{"formula": "La4Pd", "sg": "I4/m", "xc": "r2SCAN", "electric field gradient V_zz at La [×10²¹ V/m²]": 6.68, "lanthanum electric field gradient (EFG) asymmetry parameter": 0.34, "La quadrupolar coupling constant C_Q (absolute value) [MHz]": 33.3, "highest pure quadrupole resonance frequency of lanthanum [MHz]": 7.05, "electric field gradient V_zz at Pd [×10²¹ V/m²]": 3.56, "palladium electric field gradient (EFG) asymmetry parameter": 0.00}
{"formula": "SrMnNiP2", "sg": "I-4m2", "xc": "r²SCAN with spin–orbit coupling", "m_orb(Ni) for M ∥ a [μB]": 0.027}
{"formula": "NiIrVS4", "sg": "Imma", "xc": "r2SCAN", "electric field gradient V_zz at Ir [×10²¹ V/m²]": -7.00, "iridium electric field gradient (EFG) asymmetry parameter": 0.00}
{"formula": "Ag8SnSe6", "sg": "Pmn21", "case": "on the r2SCAN structure", "xc": "G0W0@r²SCAN", "remark": "it relaxed far from the starting structure", "theoretical E_g [eV]": 0.90, "observed": "optical gap = 0.83 eV (β', 295 K, absorption edge)"}
{"formula": "MnPd4Pt4", "sg": "I4/mmm", "xc": "r2SCAN", "electric field gradient V_zz at Pt [×10²¹ V/m²]": 2.25, "platinum electric field gradient (EFG) asymmetry parameter": 0.22}
{"formula": "α-PbO2-type SnO2", "case": "Sn vacancy defect", "xc": "r²SCAN with HSE06 band edges", "(+4/+3) level relative to the valence band maximum [eV]": 0.51, "(+4/+3) level's depth below the conduction band minimum [eV]": 2.62, "(-3/-4) level's depth below the conduction band minimum [eV]": 0.20}
{"formula": "EuThGe2O7", "sg": "C2", "xc": "r2SCAN", "spin polarization at the Fermi level [%]": 99}
{"formula": "BaAu2Zn", "sg": "Pnma", "xc": "r2SCAN", "electric field gradient V_zz at Au [×10²¹ V/m²]": -26.1, "gold electric field gradient (EFG) asymmetry parameter": 0.88}
{"formula": "AgCuCdGeSe4", "sg": "I-4", "xc": "GW (G0W0@HSE06)", "theoretical E_g [eV]": 1.13}
{"formula": "BiAsSe3", "sg": "P21/m", "case": "p-type carriers", "xc": "HSE06 with spin–orbit coupling", "maximum S²σ/τ at 300 K [×10¹⁰ W/(m K² s)]": 8.8, "maximum S²σ/τ at 600 K [×10¹⁰ W/(m K² s)]": 23, "maximum S²σ/τ at 900 K [×10¹⁰ W/(m K² s)]": 36}
{"formula": "GeBi2Te4 on BiTeI", "xc": "r²SCAN+rVV10", "remark": "unreliable, as it has next to no gap", "interfacial dipole step ΔV [eV]": -0.006}
{"formula": "Mo2O4(P2O7)", "sg": "Pnma", "case": "W substituting for Mo, site 4c at -0.0 0.25 0.22, in the growth that favours it most", "xc": "r²SCAN with HSE06 band edges", "formation energy E_f of the defect with charge +1 for a Fermi level at the top of the valence band [eV]": -0.83, "formation energy E_f of the defect with charge 0 for a Fermi level at the top of the valence band [eV]": 0.33}
{"formula": "Ag2CuAlO4", "sg": "P2/m", "xc": "r2SCAN", "Curie–Weiss temperature [K]": -52}
{"formula": "V2IrSi", "sg": "Immm", "case": "193Ir Mössbauer resonance", "xc": "r2SCAN", "QS(Ir) [mm/s]": 5.68, "electric field gradient V_zz at Ir [×10²¹ V/m²]": 36.4, "iridium electric field gradient (EFG) asymmetry parameter": 0.26}
{"formula": "CsLiTiSe3", "sg": "Cmcm", "xc": "r²SCAN+rVV10 shifted to the HSE06 gap", "coefficient of direct absorption for 589 nm light [per μm]": 4.1, "ideal solar conversion efficiency of a 0.5 micron thick PV cell without phonon-assisted absorption [%]": 19.3}
{"formula": "Ag2CdF6", "sg": "P-1", "xc": "r²SCAN shifted to the HSE06 gap", "absorption threshold for vertical transitions at α = 1 μm⁻¹ [eV]": 2.94, "theoretical excess of the optical onset over the energy gap [eV]": 0.08, "absorption threshold for vertical transitions at α = 10 μm⁻¹ [eV]": 2.96, "coefficient of direct absorption for 589 nm light [per μm]": 0.00, "ideal solar conversion efficiency of a 0.5 micron thick PV cell without phonon-assisted absorption [%]": 5.2}
{"formula": "Sr3Lu4O9", "sg": "R32", "xc": "GW (G0W0@r²SCAN)", "theoretical E_g [eV]": 5.34}
{"formula": "Ba2InO3F", "sg": "P4/nmm", "case": "antisite Ba on the In sublattice, in the growth that favours it most", "xc": "r²SCAN with HSE06 band edges", "remark": "further charges may be stable", "formation energy E_f of the defect with charge 0 for a Fermi level at the top of the valence band [eV]": 2.40, "formation energy E_f of the defect with charge -1 for a Fermi level at the top of the valence band [eV]": 3.39}
{"formula": "NiPd6Cu2", "sg": "Fmmm", "xc": "r2SCAN", "electric field gradient V_zz at Ni [×10²¹ V/m²]": 2.76, "nickel electric field gradient (EFG) asymmetry parameter": 0.85, "Ni quadrupolar coupling constant C_Q (absolute value) [MHz]": 10.8, "highest pure quadrupole resonance frequency of nickel [MHz]": 6.03, "electric field gradient V_zz at Cu [×10²¹ V/m²]": -0.83, "copper electric field gradient (EFG) asymmetry parameter": 0.51}
{"formula": "PrNiGe", "sg": "Pnma", "xc": "r2SCAN", "universal anisotropy index A^U": 1.1}
{"formula": "orthorhombic LaInO3", "sg": "Pnma", "case": "Gd substituting for La, in the growth that favours it most", "xc": "r²SCAN with HSE06 band edges", "remark": "further charges may be stable", "energy of defect formation with the Fermi level at the gap centre [eV]": 0.28}
{"formula": "La2IrAgIn", "sg": "P21/m", "case": "193Ir Mössbauer resonance", "xc": "r2SCAN", "QS(Ir) [mm/s]": -6.64, "electric field gradient V_zz at Ir [×10²¹ V/m²]": -39.5, "iridium electric field gradient (EFG) asymmetry parameter": 0.75}
{"formula": "BaCu2GeS4", "sg": "P3121", "case": "antisite Cu on the Ge sublattice", "xc": "HSE06", "(-1/-2) level relative to the valence band maximum [eV]": 1.03, "(-1/-2) level's depth below the conduction band minimum [eV]": 1.36, "(-2/-3) level relative to the valence band maximum [eV]": 2.18, "(-2/-3) level's depth below the conduction band minimum [eV]": 0.21}
{"formula": "Na5NpO6", "sg": "C2/m", "case": "electrons", "xc": "HSE06 with spin–orbit coupling", "remark": "The electrons are so heavy that they may hop rather than move in bands, which the calculation assumes", "S at carrier concentration 1e+20 cm⁻³ and T = 300 K [uV/K]": -418, "S at carrier concentration 1e+21 cm⁻³ and T = 300 K [uV/K]": -213}